{"formula": "gaseous SiH3(NEt2)", "case": "name: (diethylamino)silane", "xc": "ωB97X-D3(BJ)", "net Hirshfeld charge on the Si atom [e]": 0.33, "lowest Hirshfeld charge on a terminal H atom bonded to the central Si [e]": -0.10, "max. Hirshfeld charge per terminal H on central Si [e]": -0.08, "stockholder (Hirshfeld) charge of the diethylamido ligand [e]": -0.07}
{"formula": "gaseous Si(SH)2⁻", "case": "doublet, anion of: bis(sulfanyl)silicon", "xc": "ωB97X-D3(BJ)", "net Hirshfeld charge on the Si atom [e]": -0.33, "Hirshfeld fragment charge per hydrosulfido ligand [e]": -0.33, "Hirshfeld spin density on Si": 0.79, "Hirshfeld spin population on each sulfanyl ligand": 0.11}
{"formula": "gaseous Si(tBu)F2", "case": "name: (tert-butyl)difluorosilicon", "xc": "ωB97X-D3(BJ)", "net Hirshfeld charge on the Si atom [e]": 0.40, "q_Hirshfeld(tBu) [e]": 0.00, "Hirshfeld charge on each F atom [e]": -0.20, "Hirshfeld spin density on Si": 0.72, "Hirshfeld spin population on the tert-butyl ligand": 0.16, "Hirshfeld spin population on each F atom": 0.06}
{"formula": "gaseous SiCl(NCO)⁻", "case": "doublet, anion of: chloro(isocyanato)silicon", "xc": "ωB97X-D3(BJ)", "net Hirshfeld charge on the Si atom [e]": -0.20, "net Hirshfeld charge on the Cl atom [e]": -0.35, "Hirshfeld charge on the isocyanato ligand [e]": -0.46, "Hirshfeld spin density on Si": 0.79, "Hirshfeld spin density on Cl": 0.08, "Hirshfeld spin population on the isocyanato ligand": 0.13}
{"formula": "gaseous Si(vinyl)Cl2⁺", "case": "singlet, cation of: dichloro(vinyl)silicon", "xc": "ωB97X-D3(BJ)", "net Hirshfeld charge on the Si atom [e]": 0.62, "net Hirshfeld charge of the vinyl fragment [e]": 0.20, "Hirshfeld charge on each Cl atom [e]": 0.09}
{"formula": "gaseous SiF3(acac)⁺", "case": "doublet, rearranged, cation of: (acetylacetonato)trifluorosilane", "xc": "ωB97X-D3(BJ)", "net Hirshfeld charge on the Si atom [e]": 0.73, "Hirshfeld charge on each F atom [e]": -0.15, "Hirshfeld spin density on Si": 0.01, "Hirshfeld spin population on each F atom": 0.00}
{"formula": "gaseous SiMe3(OtBu)", "case": "name: (tert-butoxy)trimethylsilane", "xc": "ωB97X-D3(BJ)", "net Hirshfeld charge on the Si atom [e]": 0.43, "Hirshfeld charge q(CH3) of each methyl ligand [e]": -0.09, "Hirshfeld charge on the tert-butoxide ligand [e]": -0.14}
{"formula": "gaseous SiClI⁻", "case": "doublet, anion of: chloroiodosilylene", "xc": "ωB97X-D3(BJ)", "net Hirshfeld charge on the Si atom [e]": -0.27, "net Hirshfeld charge on the Cl atom [e]": -0.33, "net Hirshfeld charge on the I atom [e]": -0.40, "Hirshfeld spin density on Si": 0.82, "Hirshfeld spin density on Cl": 0.09, "Hirshfeld spin density on I": 0.09}